Relaxed structures from a DFT study of interstitial H near the interface of amorphous SiO2 on β-Ga2O3(-201)

They can include metastable forms and reference structures, such as a clean host or a free molecule. Learned potentials proposed many of the starting structures, and made any amorphous part.

A periodic cell (Ga120HO312Si66, charge +1), relaxed in HSE06:
499
Lattice="10.9108 10.5813 0 -10.2616 10.5813 0 0 0 27.0751" pbc="T T T"
Ga -6.49 6.845 0.297
Ga 4.094 6.834 0.306
Ga -2.277 11.182 0.363
Ga 8.312 11.19 0.363
Ga -0.014 13.489 0.65
Ga -0.332 2.9 0.663
Ga 1.749 4.77 0.699
Ga 2.071 15.358 0.676
O -0.5 11.713 0.844
O 3.819 15.763 0.838
O -0.824 1.119 0.874
O 3.501 5.172 0.858
O -4.779 7.19 0.917
O 5.808 7.181 0.935
O -2.549 9.41 0.905
O 8.031 9.412 0.894
O 1.413 3.037 1.135
O -1.616 6.553 1.051
O 1.734 13.629 1.115
O -1.292 17.154 1.062
O -8.191 10.917 1.227
O 2.385 10.923 1.21
Ga -4.217 8.85 1.328
Ga 6.364 8.849 1.313
O 0.167 8.904 1.267
O 0.483 19.492 1.274
O -7.557 8.009 1.39
O 3.021 8.007 1.375
O -3.329 12.225 1.41
O 7.262 12.231 1.415
O -4.312 4.497 1.463
O -5.457 10.118 1.541
O 5.126 10.117 1.534
O -6.152 12.968 1.497
O 4.426 12.978 1.474
O -3.974 15.069 1.494
O -1.531 3.879 1.572
O -1.206 14.458 1.588
O 0.824 5.988 1.696
O 1.149 16.569 1.683
Ga -5.716 14.674 2.229
Ga 4.867 14.686 2.208
Ga -1.238 19.026 2.235
Ga -3.161 3.261 2.286
Ga -4.023 6.121 2.341
Ga -1.561 8.47 2.274
Ga -10.137 10.656 2.307
Ga 0.453 10.673 2.279
Ga -4.95 11.8 2.343
Ga 5.624 11.815 2.32
Ga -2.834 13.81 2.303
Ga 1.473 7.555 2.427
Ga -7.071 9.621 2.421
Ga 3.494 9.623 2.395
Ga -7.796 12.678 2.413
Ga 2.784 12.684 2.396
Ga -3.696 16.696 2.36
Ga 1.815 18.126 2.426
Ga -0.906 5.477 2.537
Ga -0.573 16.041 2.528
O -3.4 8.013 2.979
O 7.189 8.036 2.994
O 0.767 1.521 3.325
O -8.901 9.315 3.345
O 1.693 9.322 3.328
O 9.475 10.032 3.306
O -1.075 10.066 3.262
O 1.095 12.122 3.302
O 2.964 3.686 3.404
O -2.646 5.331 3.449
O 5.069 5.688 3.414
O -0.561 7.296 3.42
O 3.299 14.259 3.394
O 5.381 16.272 3.386
O -0.208 17.869 3.404
O -6.794 11.33 3.473
O 3.789 11.335 3.454
O -4.483 13.457 3.467
O 6.101 13.467 3.451
O -2.301 15.952 3.472
O -2.058 2.312 3.647
O -3.905 10.69 3.647
O 6.655 10.715 3.639
O 0.122 4.385 3.733
O -6.066 8.546 3.687
O 4.488 8.544 3.669
O -1.737 12.867 3.66
O 0.453 14.977 3.748
O 2.306 6.538 3.791
O 2.63 17.111 3.799
Ga 8.318 11.248 4.138
Ga -0.362 2.694 4.209
Ga 1.831 4.823 4.239
Ga 6.117 9.085 4.224
Ga -2.237 11.193 4.176
Ga -0.043 13.274 4.207
Ga 2.178 15.385 4.245
Ga -6.555 6.88 4.274
Ga 4.022 6.876 4.274
Ga -4.406 9.055 4.261
H 8.616 8.934 5.082
Ga -9.032 9.433 5.243
Ga 1.545 9.417 5.225
Ga -0.157 17.747 5.239
Ga -2.809 5.223 5.292
Ga -0.652 7.321 5.288
Ga -6.838 11.517 5.315
Ga 3.732 11.521 5.298
Ga -4.659 13.657 5.275
Ga 5.915 13.661 5.259
Ga -2.492 15.814 5.308
O 3.227 9.835 5.838
O -3.3 3.542 5.852
O -1.12 5.646 5.886
O 1.03 7.768 5.851
O -7.361 9.842 5.859
O -5.158 11.987 5.881
O 5.423 11.98 5.858
O -2.973 14.141 5.868
O -0.79 16.201 5.913
O 1.41 18.347 5.874
O -1.413 19.053 5.894
O -3.995 6.406 6.032
O -1.855 8.508 6.004
O -10.192 10.621 6.048
O 0.389 10.61 6.022
O 8.234 11.249 6.033
O -0.494 2.802 6.081
O 1.681 4.912 6.104
O 6.59 6.42 6.059
O -6.723 7.016 6.117
O 3.854 7.032 6.116
O -4.566 9.158 6.085
O 6.077 9.15 6.06
O -2.362 11.298 6.053
O -7.99 12.726 6.09
O 2.589 12.718 6.092
O -0.158 13.383 6.079
O -5.819 14.83 6.089
O 4.769 14.826 6.091
O 2.013 15.488 6.107
Ga -1.194 10.037 7.038
Ga 0.726 1.579 7.092
Ga -2.286 2.484 7.08
Ga 2.9 3.67 7.125
Ga -0.079 4.552 7.112
Ga -5.516 5.783 7.105
Ga 5.036 5.775 7.106
Ga 2.071 6.664 7.089
Ga -3.381 7.922 7.105
Ga -6.338 8.8 7.128
Ga 4.198 8.803 7.134
Ga 9.435 10.134 7.137
Ga -4.161 10.944 7.135
Ga 6.426 10.938 7.099
Ga 1.029 12.128 7.089
Ga -1.955 13.037 7.078
Ga 3.232 14.238 7.129
Ga 0.266 15.098 7.133
Ga 2.446 17.231 7.115
Ga 7.108 7.904 7.185
O -1.094 1.24 8.11
O 3.272 5.415 8.123
O 0.531 6.085 8.124
O -5.132 7.545 8.098
O 5.417 7.558 8.113
O -7.888 8.2 8.115
O 2.664 8.201 8.109
O 7.651 9.643 8.05
O -2.972 9.682 8.082
O 4.869 10.347 8.095
O -5.731 10.361 8.115
O -0.758 11.802 8.093
O 7.105 12.444 8.142
O 3.611 15.98 8.133
O 0.869 16.662 8.117
O 1.1 3.316 8.161
O -1.638 3.959 8.163
O -3.484 12.469 8.162
O 1.439 13.887 8.169
O -1.307 14.534 8.165
O 0.165 19.517 8.222
O -4.474 4.706 8.317
O -2.334 6.816 8.296
O -0.178 8.951 8.254
O -8.556 11.07 8.33
O 2.042 11.057 8.321
O -4.157 15.312 8.322
O -1.989 17.406 8.25
O -6.334 13.198 8.385
O 4.262 13.177 8.378
Ga -0.649 7.281 8.838
Ga -0.304 17.852 8.837
Ga -2.808 5.155 8.92
Ga -9.057 9.388 8.86
Ga 1.502 9.393 8.87
Ga -2.476 15.737 8.901
Ga -6.877 11.53 8.981
Ga 3.714 11.514 8.976
Ga 5.936 13.635 8.967
Ga -4.656 13.653 8.972
Ga 7.441 9.803 9.949
Ga -0.907 11.914 9.938
Ga -1.23 1.34 9.967
Ga 0.955 3.425 10.043
Ga 3.125 5.519 9.983
Ga -5.308 7.664 9.962
Ga 5.262 7.659 9.992
Ga -3.154 9.815 9.954
Ga 1.29 13.995 10.049
Ga 3.468 16.093 9.992
O -3.587 8.088 10.404
O 7.002 8.07 10.364
O -1.432 10.243 10.405
O 9.17 10.227 10.364
O -5.75 5.959 10.468
O 4.82 5.953 10.469
O 0.428 1.767 10.577
O 2.634 3.872 10.614
O 0.748 12.341 10.578
O 2.971 14.445 10.613
O -0.762 7.3 10.689
O -6.394 8.909 10.683
O 4.18 8.913 10.688
O 1.314 9.411 10.7
O -0.432 17.878 10.678
O 1.641 19.982 10.686
O -2.914 5.197 10.789
O 2.029 6.763 10.767
O -4.282 10.945 10.815
O 6.316 10.935 10.801
O -7.113 11.722 10.791
O 3.48 11.711 10.786
O -4.621 13.823 10.823
O 5.972 13.812 10.817
O -2.577 15.788 10.768
O 2.363 17.339 10.765
O -0.225 4.568 10.94
O 0.112 15.151 10.933
O -1.936 12.868 11.263
O 8.648 12.86 11.278
Ga -2.608 7.037 11.616
Ga -0.366 9.17 11.614
Ga -2.285 17.612 11.604
Ga -0.036 19.744 11.604
Ga 0.497 6.178 11.696
Ga -7.88 8.36 11.74
Ga 0.832 16.757 11.694
Ga 2.688 8.363 11.752
Ga -4.529 15.493 11.817
Ga 6.073 15.497 11.81
Ga -8.77 11.28 11.911
Ga 1.812 11.277 11.912
Ga -1.814 4.137 12
Ga -5.92 10.448 11.953
Ga 4.659 10.446 11.954
Ga -3.838 12.416 11.97
Ga 6.754 12.409 11.963
Ga -6.725 13.376 12.026
Ga 3.869 13.374 12.023
Ga -1.483 14.716 11.977
O 8.63 8.656 12.425
O -1.94 8.648 12.461
O -4.217 6.475 12.627
O 6.362 6.482 12.605
O 10.697 10.75 12.619
O 0.116 10.751 12.637
O -7.648 9.996 12.678
O 2.937 10 12.687
O 4.19 4.416 12.836
O 0.695 7.857 12.835
O -5.5 12.167 12.774
O 5.093 12.16 12.768
O 4.527 14.994 12.827
O 1.008 18.438 12.83
O 1.923 2.303 12.932
Ga -1.139 11.991 12.931
O 2.253 12.886 12.925
O -1.298 16.53 12.941
O 1.422 5.152 13.017
O -1.62 5.947 12.95
O -6.932 7.273 13.003
O 3.651 7.274 13.001
Ga 9.448 11.986 12.962
O 1.755 15.733 13.015
O -4.887 9.37 13.175
O 5.699 9.365 13.163
O -3.289 14.276 13.166
O 7.305 14.272 13.17
O -2.781 11.323 13.332
O 7.804 11.315 13.337
O -0.57 13.684 13.338
O -0.895 3.097 13.353
Ga -3.112 9.512 13.534
Ga 7.473 9.506 13.526
Ga 3.092 5.681 13.604
Ga 3.428 16.257 13.598
Ga 0.845 3.54 13.745
Ga -5.202 7.637 13.72
Ga 5.381 7.635 13.714
Ga 1.169 14.12 13.738
Si -2.182 6.575 14.421
Si -1.855 17.152 14.414
O 7.384 7.847 14.506
O -3.204 7.851 14.522
Si 0.548 7.883 14.467
Si 0.872 18.467 14.464
Si -3.609 3.87 14.826
Si -3.285 14.45 14.823
O 0.847 9.382 14.948
O 1.171 19.968 14.942
O -0.818 7.221 15.042
O -0.495 17.806 15.037
O 1.655 6.86 15.06
O 1.977 17.446 15.058
O -2.801 5.255 15.161
O -2.476 15.836 15.155
O 4.831 7.249 15.4
O -5.759 7.255 15.405
O 1.069 14.774 15.443
O 0.748 4.19 15.451
O -2.619 13.132 15.51
O 7.966 13.132 15.512
O -4.773 14.557 15.492
O 5.812 14.556 15.489
O 3.14 5.161 15.646
O -1.012 10.989 15.623
O 9.582 11 15.613
O 3.464 15.741 15.634
Si 1.824 16.081 15.945
Si 1.501 5.499 15.954
Si 0.476 10.449 16.097
Si -10.105 10.452 16.095
O 1.147 1.149 16.293
O 1.466 11.729 16.288
Si 4.177 4.102 16.408
Si -2.17 11.86 16.394
Si 8.42 11.86 16.392
O -7.036 13.387 16.433
O 3.546 13.386 16.425
Si 4.498 14.682 16.402
Si -5.732 8.045 16.766
Si 4.856 8.041 16.762
O -6.683 9.382 16.84
O 3.905 9.377 16.833
O -3.414 10.945 16.894
O 7.181 10.938 16.889
O -4.209 8.497 17.147
O 6.38 8.493 17.138
Si -8.149 12.593 17.299
Si 2.434 12.59 17.291
O 0.943 5.939 17.373
O 0.502 9.566 17.435
O 1.269 16.517 17.368
O 0.826 20.148 17.432
O -1.376 12.324 17.708
O 9.215 12.321 17.707
O 4.491 4.589 17.924
O 4.807 15.171 17.918
O -6.336 7.154 17.996
O 4.254 7.152 17.993
Si -3.844 9.808 18.006
Si 6.744 9.802 18
O -2.512 4.152 18.186
O -7.241 11.645 18.209
O 3.345 11.641 18.198
O -2.194 14.734 18.191
O 1.287 2.948 18.334
Si -6.783 10.12 18.29
Si 3.804 10.116 18.282
O 1.61 13.527 18.327
O -1.448 6.425 18.708
O -1.12 17.004 18.707
Si -5.72 5.915 18.809
Si 4.87 5.917 18.813
O -4.121 6.135 18.818
Si 0.171 6.276 18.758
O -5.232 10.142 18.828
O 5.356 10.139 18.819
O -3.792 16.723 18.827
Si 0.499 16.855 18.753
Si -2.155 2.738 18.869
Si 0.989 9.215 18.935
Si -1.833 13.321 18.872
Si 1.312 19.796 18.933
O -2.603 9.548 19.021
O 7.983 9.538 19.018
Si -2.696 5.472 19.107
O -8.013 9.458 19.138
O 2.577 9.455 19.134
Si -2.369 16.055 19.112
O 0.748 7.666 19.286
O 1.074 18.247 19.281
O -3.196 12.784 19.572
O 7.39 12.783 19.563
Si 0.61 3.453 19.728
O 0.541 5.065 19.739
Si 0.937 14.033 19.722
O 0.871 15.645 19.735
O -0.041 10.099 19.833
O 0.278 20.678 19.829
O -0.884 2.845 19.853
O -0.559 13.43 19.852
O 4.297 5.896 20.325
Si -1.589 9.807 20.266
Si 8.994 9.803 20.264
O 4.619 16.471 20.321
O -2.697 4.978 20.645
O -2.365 15.564 20.651
O 1.389 3.065 21.064
O -2.152 11.045 21.116
O 8.422 11.038 21.111
Si -3.318 12.143 21.064
Si 7.26 12.141 21.055
O 1.723 13.64 21.052
O -1.495 8.565 21.303
O -4.764 11.463 21.301
O 5.809 11.471 21.283
O -1.168 19.148 21.307
O -7.269 10.285 21.731
O 3.31 10.287 21.725
Si 4.387 5.593 21.932
Si 4.709 16.17 21.929
Si -3.296 4.355 22.019
Si -2.966 14.941 22.025
O -2.939 13.325 22.092
O 7.643 13.319 22.084
Si -6.127 11.404 22.169
Si 4.456 11.402 22.164
O -6.725 12.882 22.159
O 3.856 12.879 22.181
O -4.528 15.315 22.162
O 6.052 15.306 22.158
Si 2.335 3.341 22.336
O 3.029 4.798 22.336
Si 2.654 13.922 22.334
O 3.349 15.379 22.335
O 0.876 8.8 22.533
O 1.204 19.385 22.534
Si -0.77 8.66 22.756
Si -8.426 9.788 22.816
Si 2.155 9.786 22.811
Si -0.441 19.249 22.758
O -6.075 6.873 22.912
O 4.505 6.876 22.919
O -2.333 4.925 23.172
O -2.002 15.512 23.18
O -9.072 11.177 23.294
O 1.507 11.176 23.287
O -1.313 10.003 23.499
O 9.281 10.014 23.5
O -1.274 7.348 23.561
O -0.945 17.939 23.567
O 1.48 3.101 23.719
O -5.729 11.108 23.706
O 4.874 11.091 23.692
O 1.781 13.685 23.707
O -7.538 9.198 24.025
O 3.047 9.198 24.018
Si -2.323 6.228 24.125
Si -2 16.821 24.124
O 6.728 6.664 24.24
O -3.858 6.654 24.254
Si 0.932 1.728 24.389
Si -5.371 7.185 24.37
Si 5.211 7.181 24.378
Si 1.238 12.31 24.377
O -5.073 8.768 24.635
Si -6.196 9.896 24.643
Si 4.387 9.895 24.64
O -0.646 1.611 24.743
O 5.503 8.761 24.663
O -0.338 12.185 24.732
Si -1.272 10.832 24.881
Si 9.325 10.844 24.881
O -1.868 5.809 25.6
O -6.306 6.684 25.575
O 4.291 6.662 25.585
O -2.588 11.321 25.648
O 8.009 11.333 25.648
O -1.561 16.418 25.611
O -8.585 12.008 25.812
O 1.985 12.016 25.8
O -0.681 9.714 25.919
O 9.914 9.725 25.921
O -6.511 10.459 26.13
O 4.064 10.475 26.119
O 0.225 7.24 26.311
O -8.795 9.384 26.342
O 1.782 9.387 26.325
O 0.547 17.833 26.316
O 0.118 4.641 26.72
Si 0.354 8.79 26.692
Si -8.004 10.754 26.672
Si 2.566 10.758 26.653
O 0.423 15.233 26.715
Si 0.683 19.383 26.697
Si -0.803 6.048 26.765
Si -0.485 16.646 26.765
